Calculated properties

Si17C18 in Cm | r2SCAN | shear modulus: 205 GPa | Young's modulus: 474 GPa
rhombohedral AuSiAs in R3m | r2SCAN | shear modulus: 34 GPa | Young's modulus: 89 GPa